{"compound": "FeCoS2", "space_group": "P-4m2", "method": "rVV10", "elastic modulus C13 [GPa]": 19.22, "elastic modulus C33 [GPa]": 44.45, "elastic modulus C44 [GPa]": 10.86, "Voigt-Reuss-Hill Poisson ratio ν_VRH": 0.253}